Computed values

anti-Ruddlesden-Popper Ba4Sb2O, electron transport by r2SCAN with spin–orbit coupling (remark: The undoped crystal's own electrons and holes change the coefficient by 10 μV/K or more up to 10¹⁸ per cm³ at 900 K, and the second set's often at heavier doping and lower temperature too. Those values hang on the gap, and on giving electrons and holes the same relaxation time. r2SCAN usually makes a gap too narrow. HSE06 gives these bands a gap of 0.95 eV) => Seebeck coefficient at 900 K (doping 1e+18 per cm³) -423 μV/K, Seebeck coefficient at 900 K (doping 1e+19 per cm³) -297 μV/K, Seebeck coefficient at 900 K (doping 1e+20 per cm³) -136 μV/K
TbSb in Fm-3m, electrons by HSE06 hybrid DFT => Seebeck coefficient at 900 K (doping 1e+18 per cm³) -12 μV/K, Seebeck coefficient at 900 K (doping 1e+19 per cm³) -12 μV/K, Seebeck coefficient at 900 K (doping 1e+20 per cm³) -13 μV/K, Seebeck coefficient at 900 K (doping 1e+21 per cm³) -24 μV/K
LiYbAlF6 in P-31c, electrons by r2SCAN with spin–orbit coupling (remark: The undoped crystal's own electrons and holes change the coefficient by 10 μV/K or more up to 10²⁰ per cm³ at 300 K, up to 10²⁰ at 600 K and up to 10²⁰ at 900 K, and the second set's often at heavier doping and lower temperature too. Those values hang on the overlap, and on giving electrons and holes the same relaxation time. r2SCAN can close a real gap. HSE06 gives these bands a gap of 2.28 eV) => Seebeck coefficient at 900 K (doping 1e+18 per cm³) -60 μV/K, Seebeck coefficient at 900 K (doping 1e+19 per cm³) -60 μV/K, Seebeck coefficient at 900 K (doping 1e+20 per cm³) -59 μV/K, Seebeck coefficient at 900 K (doping 1e+21 per cm³) -47 μV/K
diindium pentatelluride(I) in Cc, #9, p-type conduction by r2SCAN with spin–orbit coupling (remark: The undoped crystal's own electrons and holes change the coefficient by 10 μV/K or more up to 10¹⁸ per cm³ at 900 K, and the second set's often at heavier doping and lower temperature too. Those values hang on the gap, and on giving electrons and holes the same relaxation time. r2SCAN usually makes a gap too narrow. HSE06 gives these bands a gap of 1.22 eV) => Seebeck coefficient at 900 K (doping 1e+18 per cm³) 410 μV/K, Seebeck coefficient at 900 K (doping 1e+19 per cm³) 503 μV/K, Seebeck coefficient at 900 K (doping 1e+20 per cm³) 311 μV/K, Seebeck coefficient at 900 K (doping 1e+21 per cm³) 124 μV/K
kiddcreekite (Cu6SnWS8), electron transport by r2SCAN with spin–orbit coupling (remark: The undoped crystal's own electrons and holes change the coefficient by 10 μV/K or more up to 10¹⁸ per cm³ at 900 K, and the second set's often at heavier doping and lower temperature too. Those values hang on the gap, and on giving electrons and holes the same relaxation time. r2SCAN usually makes a gap too narrow. HSE06 gives these bands a gap of 1.60 eV) => Seebeck coefficient at 900 K (doping 1e+18 per cm³) -300 μV/K, Seebeck coefficient at 900 K (doping 1e+19 per cm³) -314 μV/K, Seebeck coefficient at 900 K (doping 1e+20 per cm³) -168 μV/K, Seebeck coefficient at 900 K (doping 1e+21 per cm³) -88 μV/K
monoclinic disilver carbonate, electron transport by r2SCAN with spin–orbit coupling (remark: The undoped crystal's own electrons and holes change the coefficient by 10 μV/K or more up to 10¹⁹ per cm³ at 900 K, and the second set's often at heavier doping and lower temperature too. Those values hang on the gap, and on giving electrons and holes the same relaxation time. r2SCAN usually makes a gap too narrow. HSE06 gives these bands a gap of 1.87 eV) => Seebeck coefficient at 900 K (doping 1e+18 per cm³) -262 μV/K, Seebeck coefficient at 900 K (doping 1e+19 per cm³) -405 μV/K, Seebeck coefficient at 900 K (doping 1e+20 per cm³) -230 μV/K, Seebeck coefficient at 900 K (doping 1e+21 per cm³) -76 μV/K
ZnInAlSe4 in I-4, #82, p-type conduction by HSE06 with spin–orbit coupling => Seebeck coefficient at 900 K (doping 1e+18 per cm³) 719 μV/K, Seebeck coefficient at 900 K (doping 1e+19 per cm³) 522 μV/K, Seebeck coefficient at 900 K (doping 1e+20 per cm³) 329 μV/K, Seebeck coefficient at 900 K (doping 1e+21 per cm³) 163 μV/K
MgGa2Te4 in I-4, #82, p-type conduction by HSE06 with spin–orbit coupling => Seebeck coefficient at 900 K (doping 1e+18 per cm³) 657 μV/K, Seebeck coefficient at 900 K (doping 1e+19 per cm³) 460 μV/K, Seebeck coefficient at 900 K (doping 1e+20 per cm³) 266 μV/K, Seebeck coefficient at 900 K (doping 1e+21 per cm³) 104 μV/K
KBN2H6 in P21, #4, electron transport by r2SCAN with spin–orbit coupling => Seebeck coefficient at 900 K (doping 1e+18 per cm³) -734 μV/K, Seebeck coefficient at 900 K (doping 1e+19 per cm³) -536 μV/K, Seebeck coefficient at 900 K (doping 1e+20 per cm³) -339 μV/K, Seebeck coefficient at 900 K (doping 1e+21 per cm³) -151 μV/K
Ba6Nb2O11 in P1, #1, p-type conduction by HSE06 with spin–orbit coupling (remark: The holes are so heavy that they may hop rather than move in bands, which the calculation assumes) => Seebeck coefficient at 900 K (doping 1e+18 per cm³) 789 μV/K, Seebeck coefficient at 900 K (doping 1e+19 per cm³) 591 μV/K, Seebeck coefficient at 900 K (doping 1e+20 per cm³) 392 μV/K, Seebeck coefficient at 900 K (doping 1e+21 per cm³) 190 μV/K
BOS in P1, #1, p-type conduction by HSE06 with spin–orbit coupling => Seebeck coefficient at 900 K (doping 1e+18 per cm³) 639 μV/K, Seebeck coefficient at 900 K (doping 1e+19 per cm³) 441 μV/K, Seebeck coefficient at 900 K (doping 1e+20 per cm³) 249 μV/K, Seebeck coefficient at 900 K (doping 1e+21 per cm³) 96 μV/K
Cu2InAlSe4 in I-4, holes by r2SCAN with spin–orbit coupling (remark: The undoped crystal's own electrons and holes change the coefficient by 10 μV/K or more up to 10¹⁸ per cm³ at 600 K and up to 10¹⁹ at 900 K, and the second set's often at heavier doping and lower temperature too. Those values, of which some even have their sign reversed, hang on the gap, and on giving electrons and holes the same relaxation time. r2SCAN usually makes a gap too narrow. HSE06 gives these bands a gap of 1.42 eV) => Seebeck coefficient at 900 K (doping 1e+18 per cm³) -131 μV/K, Seebeck coefficient at 900 K (doping 1e+19 per cm³) 507 μV/K, Seebeck coefficient at 900 K (doping 1e+20 per cm³) 375 μV/K, Seebeck coefficient at 900 K (doping 1e+21 per cm³) 188 μV/K
SrLaAgSe2S in Cmcm, #63, electron transport by r2SCAN with spin–orbit coupling => Seebeck coefficient at 900 K (doping 1e+18 per cm³) -624 μV/K, Seebeck coefficient at 900 K (doping 1e+19 per cm³) -426 μV/K, Seebeck coefficient at 900 K (doping 1e+20 per cm³) -234 μV/K, Seebeck coefficient at 900 K (doping 1e+21 per cm³) -80 μV/K
orthorhombic silicon monophosphide in Cmc21, #36, electron transport by HSE06 with spin–orbit coupling => Seebeck coefficient at 900 K (doping 1e+18 per cm³) -719 μV/K, Seebeck coefficient at 900 K (doping 1e+19 per cm³) -521 μV/K, Seebeck coefficient at 900 K (doping 1e+20 per cm³) -325 μV/K, Seebeck coefficient at 900 K (doping 1e+21 per cm³) -143 μV/K
GeSbTe3 in R-3, #148, p-type conduction by r2SCAN with spin–orbit coupling (remark: The undoped crystal's own electrons and holes change the coefficient by 10 μV/K or more up to 10¹⁸ per cm³ at 300 K, up to 10¹⁹ at 600 K and up to 10²⁰ at 900 K, and the second set's often at heavier doping and lower temperature too. Those values, of which some even have their sign reversed, hang on the gap, and on giving electrons and holes the same relaxation time. r2SCAN usually makes a gap too narrow. HSE06 gives these bands a gap of 0.34 eV) => Seebeck coefficient at 900 K (doping 1e+18 per cm³) -46 μV/K, Seebeck coefficient at 900 K (doping 1e+19 per cm³) 87 μV/K, Seebeck coefficient at 900 K (doping 1e+20 per cm³) 235 μV/K, Seebeck coefficient at 900 K (doping 1e+21 per cm³) 79 μV/K
CsGeTaS5 in P-1, holes by HSE06 with spin–orbit coupling => Seebeck coefficient at 900 K (doping 1e+18 per cm³) 757 μV/K, Seebeck coefficient at 900 K (doping 1e+19 per cm³) 560 μV/K, Seebeck coefficient at 900 K (doping 1e+20 per cm³) 363 μV/K, Seebeck coefficient at 900 K (doping 1e+21 per cm³) 175 μV/K